Calculated properties

* wurtzite ZnO, clean (10-10) surface, ordered monolayer of the thiol C12H23F3S (R-SH → RS* + H*, R = 12,12,12-trifluorododecyl, H* on a surface anion), Γ = 3.98 molecules nm⁻², 2/cell: optB88-vdW on rev-vdW-DF2 geometries (remark: this kind of calculation missed its lab check; such changes were mostly too negative) ΔΦ (vacuum level shift, no band bending) 0.77 eV